Formula & Space group & Theory & Result \\
\hline
CaIr5Zn7 & Imm2 & r²SCAN & mean Bader effective charge Q_B of Ca 1.43 e; mean Bader effective charge Q_B of Ir -0.83 e; mean Bader effective charge Q_B of Zn 0.39 e \\
V-Fe-Ga compound VFe₄Ga₃ & Fmmm & r²SCAN & mean Bader effective charge Q_B of V 0.89 e; mean Bader effective charge Q_B of Fe -0.17 e; mean Bader effective charge Q_B of Ga -0.07 e \\
Nb-W-Cr compound Nb₃WCr₈ & P3m1 & r²SCAN & mean Bader effective charge Q_B of Nb 0.84 e; mean Bader effective charge Q_B of W -0.37 e; mean Bader effective charge Q_B of Cr -0.27 e \\
barium magnesium neptunium oxide (Ba₃MgNp₂O₉) & C2 & r²SCAN+U & mean Bader effective charge Q_B of Ba 1.59 e; mean Bader effective charge Q_B of Mg 1.76 e; mean Bader effective charge Q_B of Np 2.61 e; mean Bader effective charge Q_B of O -1.31 e \\
rubidium plutonium oxide (Rb₂PuO₄) & I4/mmm & r²SCAN+U & mean Bader effective charge Q_B of Rb 0.86 e; mean Bader effective charge Q_B of Pu 2.67 e; mean Bader effective charge Q_B of O -1.10 e \\
Cr3(PO4)2 & P21/c & r²SCAN+U & mean Bader effective charge Q_B of Cr 1.54 e; mean Bader effective charge Q_B of P 3.87 e; mean Bader effective charge Q_B of O -1.54 e \\
manganese copper antimonide (MnCuSb₂) & P3̄m1 & r²SCAN & mean Bader effective charge Q_B of Mn 0.59 e; mean Bader effective charge Q_B of Cu -0.01 e; mean Bader effective charge Q_B of Sb -0.29 e \\
Tl₂Cu₂SeS₃ & C2 & r²SCAN & mean Bader effective charge Q_B of Tl 0.83 e; mean Bader effective charge Q_B of Cu 0.54 e; mean Bader effective charge Q_B of Se -0.55 e; mean Bader effective charge Q_B of S -0.72 e \\
Zr-Fe-Al compound Zr₆Fe₂Al & Immm & r²SCAN & mean Bader effective charge Q_B of Zr 0.83 e; mean Bader effective charge Q_B of Fe -1.87 e; mean Bader effective charge Q_B of Al -1.23 e \\
Ta-Nb-Rh-Au compound TaNbRhAu & P4mm & r²SCAN & mean Bader effective charge Q_B of Ta 0.95 e; mean Bader effective charge Q_B of Nb 0.82 e; mean Bader effective charge Q_B of Rh -0.85 e; mean Bader effective charge Q_B of Au -0.93 e \\
magnesium gallium arsenide (Mg₃GaAs₃) & Pnma & r²SCAN & mean Bader effective charge Q_B of Mg 1.64 e; mean Bader effective charge Q_B of Ga 0.61 e; mean Bader effective charge Q_B of As -1.84 e \\
C30H34O2 & P-1 & r²SCAN+rVV10 & mean Bader effective charge Q_B of C 0.05 e; mean Bader effective charge Q_B of H 0.03 e; mean Bader effective charge Q_B of O -1.17 e \\
BaAu2SnSe4 & Ama2 & r²SCAN+rVV10 & mean Bader effective charge Q_B of Ba 1.52 e; mean Bader effective charge Q_B of Au -0.01 e; mean Bader effective charge Q_B of Sn 1.25 e; mean Bader effective charge Q_B of Se -0.69 e \\
Pd-Pt-Cu compound Pd₁₄PtCu & Amm2 & r²SCAN & mean Bader effective charge Q_B of Pd -0.01 e; mean Bader effective charge Q_B of Pt -0.28 e; mean Bader effective charge Q_B of Cu 0.35 e \\
C₆H₁₂CuN₆O₁₀ & P1̄ & r²SCAN+U+rVV10 & mean Bader effective charge Q_B of Cu 1.32 e; mean Bader effective charge Q_B of C 1.03 e; mean Bader effective charge Q_B of O -0.84 e; mean Bader effective charge Q_B of N -0.59 e; mean Bader effective charge Q_B of H 0.37 e \\
IrSe₂F & R3m & r²SCAN+rVV10 & mean Bader effective charge Q_B of Ir 0.22 e; mean Bader effective charge Q_B of Se 0.20 e; mean Bader effective charge Q_B of F -0.62 e \\
Zr-Rh-Pd compound Zr₆RhPd & R3̄ & r²SCAN & mean Bader effective charge Q_B of Zr 0.74 e; mean Bader effective charge Q_B of Rh -2.32 e; mean Bader effective charge Q_B of Pd -2.10 e \\
Sc-Pd-In compound ScPd₄In₃ & I4/mmm & r²SCAN & mean Bader effective charge Q_B of Sc 1.64 e; mean Bader effective charge Q_B of Pd -0.79 e; mean Bader effective charge Q_B of In 0.51 e \\
Au-Zn-Ga compound Au₃ZnGa & P2₁/m & r²SCAN & mean Bader effective charge Q_B of Au -0.44 e; mean Bader effective charge Q_B of Zn 0.63 e; mean Bader effective charge Q_B of Ga 0.70 e \\
niobium copper germanide (NbCuGe₂) & P4/nmm & r²SCAN & mean Bader effective charge Q_B of Nb 1.06 e; mean Bader effective charge Q_B of Cu -0.10 e; mean Bader effective charge Q_B of Ge -0.48 e \\
Cr2GeTe6 & P-31m & r²SCAN+rVV10 & mean Bader effective charge Q_B of Cr 0.94 e; mean Bader effective charge Q_B of Ge 0.33 e; mean Bader effective charge Q_B of Te -0.37 e \\
K₃Sn(CO₃)(PO₄) & P2₁/m & r²SCAN & mean Bader effective charge Q_B of K 0.88 e; mean Bader effective charge Q_B of Sn 1.43 e; mean Bader effective charge Q_B of C 2.31 e; mean Bader effective charge Q_B of P 3.85 e; mean Bader effective charge Q_B of O -1.46 e \\
plutonium osmium boride (PuOs₃B₂) & P6/mmm & r²SCAN & mean Bader effective charge Q_B of Pu 1.36 e; mean Bader effective charge Q_B of Os -0.29 e; mean Bader effective charge Q_B of B -0.25 e \\
Mn-Pt-Au compound MnPtAu₂ & I4/mmm & r²SCAN & mean Bader effective charge Q_B of Mn 1.08 e; mean Bader effective charge Q_B of Pt -0.52 e; mean Bader effective charge Q_B of Au -0.28 e \\